Task: estimate the DFT-r2SCAN result for Pb2GaNbO6 (space group #38).
Answer: density 8.68 g/cm³, energy above competing phases 38 meV/atom and cohesive energy 5.25 eV/atom